## ordered Ta0.5Nb0.5W0.5Mo1.5 (Pm, #6), same cell size and shape as TaNbWRu3
DFT-PBEsol results
electron-phonon coupling constant λ: 0.286
electrons' mean free path at 300 K: 16.88 nm